{"formula": "cobalt(III) chloride", "sg": "C2/m, monoclinic", "case": "2D form, 2 layers thick", "xc": "rVV10", "remark": "doubtful", "m_e* [m_e]": 4.58}
{"formula": "SnPt3S4Se4", "sg": "Cm, monoclinic", "xc": "r2SCAN+D3(BJ)", "m_e* [m_e]": 0.43}